{"compound": "Zr3CN2", "space_group": "P-1", "system": "neutral N vacancy (site 3 of 3), 24-atom cell", "method": "r2SCAN meta-GGA", "density of states within about 0.4 eV of the Fermi energy [states/eV per atom]": 0.291}
{"compound": "SnSi2CGe2", "space_group": "Imm2, no. 44", "system": "(100) slab, 7.7 Å slab", "method": "DFT (PBEsol)", "WF [eV]": 4.7}
{"compound": "Rb2Au2ICl5", "space_group": "P1", "method": "DFT (PBEsol)", "volume per atom [Å³ per atom]": 30}
{"compound": "ScNbIr6B", "space_group": "F-43m, no. 216", "system": "Ta-for-Nb substitution (TaNb), on 1 of 4 sublattice sites", "method": "DFT (PBE)", "ΔE_sub [eV]": -0.2}
{"compound": "Al5PAs4", "space_group": "I-4m2", "method": "MS2", "remark": "doubtful: it includes the strain energy of another functional's geometry", "formation enthalpy [eV atom⁻¹]": -0.6}
{"compound": "4H-SiC", "system": "neutral C vacancy defect (VC) (site 2 of 2), 32-atom host supercell, C-rich regime", "method": "optB86b-vdW", "remark": "doubtful: it includes the strain energy of another functional's geometry", "formation enthalpy [eV]": 4.1}
{"compound": "TaNbC2", "space_group": "R-3m, no. 166", "method": "DFT (PBEsol)", "a-axis length [Å]": 3.143, "lattice parameter c [Å]": 15.40, "theoretical density [g/cm³]": 11.26, "⟨dNN⟩ [Å]": 2.217, "smallest interatomic separation [Å]": 2.212}
{"compound": "ZrMoP2", "space_group": "P-6m2, no. 187", "system": "(11-20) slab, 9.9 Å slab", "method": "DFT (PBEsol)", "⟨dNN⟩ [Å]": 2.449, "film thickness (nucleus to nucleus) [Å]": 8.221, "smallest interatomic separation [Å]": 2.361}
{"compound": "zircon-type LuVO4", "space_group": "I41/amd", "system": "(110) surface, 7.4 Å film", "method": "HSE06 hybrid DFT", "electron affinity (EA) [eV]": 4.5}
{"compound": "MgAl3B8", "space_group": "P6/mmm, no. 191", "system": "neutral Al vacancy defect (VAl) (site 2 of 2), 48-atom host supercell", "method": "DFT (PBEsol)", "density of states within about 0.4 eV of the Fermi energy [states/eV per atom]": 0.114}
{"compound": "2H-LiNbS2", "space_group": "P6_3/mmc, no. 194", "system": "(10-10) slab, 8.7 Å slab", "method": "DFT (PBE)", "WF [eV]": 4.3}
{"compound": "HfTiN2", "space_group": "P-3m1, no. 164", "system": "C-for-N substitution (CN), 5.56% C doping", "method": "LAK", "density of states within about 0.4 eV of the Fermi energy [states/eV per atom]": 0.325}
{"compound": "Cd3STe2", "space_group": "I-4m2", "system": "(100) surface, 4.5 Å film", "method": "HSE06@PBE", "computed min. direct gap [eV]": 2.321}
{"compound": "BN", "system": "nanosheet", "method": "DFT (PBEsol)", "valence band maximum below the vacuum level [eV]": 5.9}
{"compound": "orthorhombic Sb2Se3", "space_group": "Pnma, no. 62", "system": "nanosheet, 2-layer slab", "method": "PBE0@PBE", "electron affinity (EA) [eV]": 3.8, "observed": "Sb2Se3 (Pnma): electron affinity 4.15 eV"}
{"compound": "Ge3SSeTe", "space_group": "P3m1", "system": "(11-20) surface, 9.9 Å film", "method": "DFT-LDA", "remark": "doubtful: it includes the strain energy of another functional's geometry", "surface energy σ [J/m2]": 0.5}
{"compound": "RhPtPb4", "space_group": "Cmme, no. 67", "method": "DFT (PBE)", "volume per atom [Å³ per atom]": 24}
{"compound": "CrCdSTe", "space_group": "P3m1, no. 156", "system": "(11-20) slab, 7.6 Å slab", "method": "DFT (PBE)", "computed bandgap [eV]": 0.3}
{"compound": "L12 LaPb3", "space_group": "Pm-3m", "method": "revPBE", "remark": "doubtful", "avg. Fermi velocity vF [10⁵ m/s]": 5.037}
{"compound": "Ge5C", "space_group": "P-1, no. 2", "system": "neutral Ge vacancy defect (VGe) (site 2 of 5), 24-atom host supercell", "method": "r2SCAN meta-GGA", "density of states within about 0.4 eV of the Fermi energy [states/eV per atom]": 0.209}
{"compound": "Ni2GeSi", "space_group": "Pmc2_1, no. 26", "system": "(010) slab, 16.9 Å slab", "method": "optB88-vdW", "remark": "doubtful: it includes the strain energy of another functional's geometry", "surface energy σ [J/m2]": 2.0}
{"compound": "Sn2SiGeO8", "space_group": "P1", "method": "r2SCAN meta-GGA", "volume per atom [Å³ per atom]": 17}
{"compound": "HfS3", "space_group": "P21/m", "system": "sheet, 1 layer", "method": "PBE+D3(BJ)", "cleavage energy [J/m2]": 0.4}
{"compound": "Mg2ZnPd", "space_group": "Fm-3m", "system": "(110) surface, 11.4 Å film", "method": "rev-vdW-DF2", "WF [eV]": 4.1}